| compound | space group | case | functional | result | experiment |
|---|---|---|---|---|---|
| LaYTe6 | Amm2 | - | PBE+D3(BJ) | lattice constant a 4.319 Å; lattice constant b 4.317 Å; lattice constant c 25.64 Å; density 6.900 g/cm³; mean distance to the nearest neighbour 3.122 Å; shortest distance from La to its first shell of neighbours 3.216 Å | - |
| scandium aluminum gallium nitride (Sc<sub>4</sub>AlGaN<sub>6</sub>) | C2/m, no. 12 | +2.4% biaxial strain in the (001) plane | DFT-PBEsol | lattice constant a 5.537 Å; lattice constant b 9.392 Å; lattice constant c 5.375 Å; density 4.597 g/cm³; mean distance to the nearest neighbour 2.158 Å; shortest distance from N to its first shell of neighbours 2.135 Å | - |
| TaWMoRu | F-43m | - | DFT-PBEsol | lattice constant a 6.274 Å; density 15.11 g/cm³; mean distance to the nearest neighbour 2.717 Å; shortest distance from Ta to its first shell of neighbours 2.717 Å; longest distance from Ta to its first shell of neighbours 2.717 Å | - |
| Mg<sub>2</sub>ZnHgSTe<sub>3</sub> | Pmm2, no. 25 | +0.5% biaxial strain in the (001) plane | DFT-r2SCAN | lattice constant a 4.396 Å; lattice constant b 8.982 Å; lattice constant c 6.060 Å; density 5.062 g/cm³; mean distance to the nearest neighbour 2.598 Å; shortest distance from Zn to its first shell of neighbours 2.505 Å | - |
| delta-MoN | P6<sub>3</sub>mc, no. 186 | -4.5% uniaxial strain along [0001] | DFT-PBEsol | lattice constant a 5.776 Å; lattice constant c 5.374 Å; density 9.406 g/cm³; mean distance to the nearest neighbour 2.114 Å; shortest distance from N to its first shell of neighbours 2.104 Å; longest distance from N to its first shell of neighbours 2.174 Å | unstrained MoN (hexagonal): density 9.2 g/cm³ (298 K); unstrained MoN (hexagonal, N superlattice, P63mc): a = 5.725, c = 5.608 Å |
| ReSSe | P-3m1 | - | PBE+D3(BJ) | lattice constant a 3.156 Å; lattice constant c 12.46 Å; density 9.181 g/cm³; mean distance to the nearest neighbour 2.434 Å; shortest distance from Se to its first shell of neighbours 2.584 Å; longest distance from Se to its first shell of neighbours 2.584 Å | - |
| magnesium zinc oxide (Mg<sub>5</sub>ZnO<sub>6</sub>) | P4/mmm, no. 123 | - | DFT-PBEsol | lattice constant a 2.986 Å; lattice constant c 12.66 Å; density 4.162 g/cm³; mean distance to the nearest neighbour 2.102 Å | - |
| Co<sub>4</sub>GeSi<sub>3</sub> | R3, no. 146 | +1% uniaxial strain along [11-20] | DFT-r2SCAN | lattice constant a 6.257 Å; lattice constant c 7.692 Å; density 7.452 g/cm³; mean distance to the nearest neighbour 2.309 Å; shortest distance from Ge to its first shell of neighbours 2.339 Å; longest distance from Ge to its first shell of neighbours 2.781 Å | - |
| InGaPSb | Pmm2, no. 25 | -2.4% biaxial strain in the (100) plane | DFT-PBE | lattice constant a 4.323 Å; lattice constant b 4.213 Å; lattice constant c 5.977 Å; density 5.145 g/cm³; mean distance to the nearest neighbour 2.535 Å; shortest distance from Sb to its first shell of neighbours 2.616 Å | - |
| SiGe<sub>3</sub>O<sub>8</sub> | C2, no. 5 | -2.4% biaxial strain in the (010) plane | DFT-PBE | lattice constant a 7.012 Å; lattice constant b 7.256 Å; lattice constant c 7.017 Å; density 3.478 g/cm³; mean distance to the nearest neighbour 1.708 Å; shortest distance from Si to its first shell of neighbours 1.633 Å | - |
| CsSb<sub>2</sub>Se<sub>4</sub> | P-1, no. 2 | +1% biaxial strain in the (001) plane | DFT-PBEsol | lattice constant a 6.525 Å; lattice constant b 7.162 Å; lattice constant c 9.582 Å; density 5.434 g/cm³; mean distance to the nearest neighbour 2.715 Å; shortest distance from Cs to its first shell of neighbours 3.570 Å | - |
| intermetallic Fe<sub>13</sub>Co<sub>3</sub> | P4/mmm, no. 123 | - | DFT-PBEsol | lattice constant a 5.600 Å; lattice constant c 5.595 Å; density 8.544 g/cm³; mean distance to the nearest neighbour 2.423 Å | - |
| iron cobalt nitride (Fe<sub>2</sub>Co<sub>2</sub>N) | P4/mmm, no. 123 | - | DFT-PBE | lattice constant a 3.784 Å; lattice constant c 3.683 Å; density 7.669 g/cm³; mean distance to the nearest neighbour 2.021 Å; shortest distance from Co to its first shell of neighbours 1.842 Å; longest distance from Co to its first shell of neighbours 2.676 Å | - |
| tantalum vanadium nitride (TaVN<sub>2</sub>) | P-6, no. 174 | - | DFT-PBEsol | lattice constant a 5.038 Å; lattice constant c 5.525 Å; density 10.66 g/cm³; mean distance to the nearest neighbour 2.031 Å | - |
| Cd4TeSSe2 | #156 | +1.5% biaxial strain parallel to (0001) | DFT-PBEsol | lattice constant a 4.383 Å; lattice constant c 27.85 Å; density 5.498 g/cm³; mean distance to the nearest neighbour 2.622 Å; shortest distance from Cd to its first shell of neighbours 2.530 Å; longest distance from Cd to its first shell of neighbours 2.810 Å | - |
| lanthanum vanadium tin oxide (La<sub>3</sub>V<sub>5</sub>SnO<sub>14</sub>) | C2, no. 5 | - | PBE+U | lattice constant a 14.76 Å; lattice constant b 8.146 Å; lattice constant c 5.409 Å; β of the conventional cell 92.50 ° | - |
| Sc2In2Al3N7 | R3m | -3% biaxial strain in the (0001) plane | DFT-PBEsol | lattice constant a 2.986 Å; lattice constant c 53.66 Å; density 5.994 g/cm³; mean distance to the nearest neighbour 2.114 Å; shortest distance from Al to its first shell of neighbours 2.047 Å; longest distance from Al to its first shell of neighbours 2.080 Å | - |
| wurtzite AlSb | P6<sub>3</sub>mc, no. 186 | +1% biaxial strain in the (11-20) plane | DFT-PBE | lattice constant a 4.421 Å; lattice constant c 7.304 Å; density 4.027 g/cm³; mean distance to the nearest neighbour 2.703 Å; shortest distance from Al to its first shell of neighbours 2.703 Å; longest distance from Al to its first shell of neighbours 2.726 Å | unstrained AlSb (cubic, F-43m): density 4.26 g/cm³ (298 K) |
| B20 CoSi | - | at 8 GPa | DFT-r2SCAN | lattice constant a 4.339 Å; density 7.074 g/cm³; mean distance to the nearest neighbour 2.274 Å; shortest distance from Si to its first shell of neighbours 2.274 Å; longest distance from Si to its first shell of neighbours 2.684 Å; change in volume -2.965 % | CoSi (B20 (FeSi type), P213) at ambient pressure: a = 4.438 Å; CoSi (cubic, P213) at ambient pressure: density 6.65 g/cm³ |
| NaLiB<sub>2</sub>O<sub>4</sub> | I-4, no. 82 | - | DFT-PBE | lattice constant a 4.476 Å; lattice constant c 19.45 Å; density 2.953 g/cm³; mean distance to the nearest neighbour 1.656 Å; shortest distance from Na to its first shell of neighbours 2.185 Å; longest distance from Na to its first shell of neighbours 2.211 Å | - |
| lutetium aluminum oxide (LuAlO<sub>3</sub>) | P6<sub>3</sub>/mmc, no. 194 | - | DFT-r2SCAN | lattice constant a 3.369 Å; lattice constant c 11.48 Å; density 7.353 g/cm³; mean distance to the nearest neighbour 1.925 Å | a = 3.614, c = 10.5 Å; LuAlO3 (perovskite, Pnma): density 8.34 g/cm³ (single crystal) |
| GeSi3O8 | C2/m | +1% biaxial strain in the (100) plane | DFT-PBEsol | lattice constant a 8.407 Å; lattice constant b 5.528 Å; lattice constant c 4.298 Å; density 4.736 g/cm³; mean distance to the nearest neighbour 1.790 Å; shortest distance from O to its first shell of neighbours 1.773 Å | - |
| Ni3Cu3Sn2 | Pmm2 | - | DFT-PBEsol | lattice constant a 4.272 Å; lattice constant b 5.344 Å; lattice constant c 4.568 Å; density 9.620 g/cm³; mean distance to the nearest neighbour 2.564 Å; shortest distance from Ni to its first shell of neighbours 2.532 Å | - |
| SbNbS<sub>4</sub> | P-6m2, no. 187 | -1% biaxial strain in the (0001) plane | PBE+D3(BJ) | lattice constant a 3.384 Å; lattice constant c 12.06 Å; density 4.759 g/cm³; mean distance to the nearest neighbour 2.552 Å; shortest distance from Nb to its first shell of neighbours 2.487 Å; longest distance from Nb to its first shell of neighbours 2.487 Å | - |